When Y2Ir2Cu in C2/c is calculated with DFT-r2SCAN, the ε1 at 633 nm is 2.5 and the imaginary part of the dielectric constant at a wavelength of 633 nm is 20.
We ran DFT-r2SCAN on TiTa3Al2C2 in P3m1 and found that its ε1 at 633 nm is 2.0 and its imaginary part of the dielectric constant at a wavelength of 633 nm is 17.
We ran DFT-r2SCAN on Lu2NS in P63/mmc and found that its ε1 at 633 nm is 7.0 and its imaginary part of the dielectric constant at a wavelength of 633 nm is 7.3.
We ran DFT-r2SCAN on Ba2Pt4AgGe3 in P-4m2 and found that its ε1 at 633 nm is -1.5 and its imaginary part of the dielectric constant at a wavelength of 633 nm is 13.
We ran DFT-r2SCAN on TiPd4Zn2Ga in P4/mmm and found that its ε1 at 633 nm is 4.6 and its imaginary part of the dielectric constant at a wavelength of 633 nm is 23.
When SrCaY2S4 in P2/m is calculated with DFT-r2SCAN, the ε1 at 633 nm is -1.3 and the imaginary part of the dielectric constant at a wavelength of 633 nm is 1.2.
We ran DFT-r2SCAN on Ti3Cu2Ga in P4/mmm and found that its ε1 at 633 nm is 1.4 and its imaginary part of the dielectric constant at a wavelength of 633 nm is 16.
We ran DFT-r2SCAN on Ca4In3Al in P4/mmm and found that its ε1 at 633 nm is -10 and its imaginary part of the dielectric constant at a wavelength of 633 nm is 13.
We ran r2SCAN+rVV10 on Hf5P2Te4 in R-3m and found that its ε1 at 633 nm is 2.2 and its imaginary part of the dielectric constant at a wavelength of 633 nm is 16.
When CrMnPtZn in F-43m is calculated with DFT-r2SCAN, the ε1 at 633 nm is 3.9 and the imaginary part of the dielectric constant at a wavelength of 633 nm is 16.
We ran DFT-r2SCAN on Ba2Ir3ZnSn4 in P-4m2 and found that its ε1 at 633 nm is -7.6 and its imaginary part of the dielectric constant at a wavelength of 633 nm is 18.
We ran DFT-r2SCAN on Sc8Ge3SiTe4 in R-3m and found that its ε1 at 633 nm is 4.7 and its imaginary part of the dielectric constant at a wavelength of 633 nm is 14.
When AsTe2 in C2/m is calculated with r2SCAN+rVV10, the ε1 at 633 nm is 9.7 and the imaginary part of the dielectric constant at a wavelength of 633 nm is 37.
When Y2NiGa2 in C2/m is calculated with DFT-r2SCAN, the ε1 at 633 nm is -2.9 and the imaginary part of the dielectric constant at a wavelength of 633 nm is 14.
We ran DFT-r2SCAN on TiIrP in Pnma and found that its ε1 at 633 nm is 9.6 and its imaginary part of the dielectric constant at a wavelength of 633 nm is 25.
We ran DFT-r2SCAN on Hf2MnPt in P4/mmm and found that its ε1 at 633 nm is -4.0 and its imaginary part of the dielectric constant at a wavelength of 633 nm is 15.